First-principles data

At the DFT-LDA level, a (0001) slab of Pt3Ag2 (ca. 12 Å thick) shows a density of states within about 0.2 eV of the Fermi level of 0.675 states/eV per atom.

At the r2SCAN meta-GGA level, a sheet of TiTe (P4/nmm) (2 layers) shows a density of states within about 0.2 eV of the Fermi level of 0.750 states/eV per atom.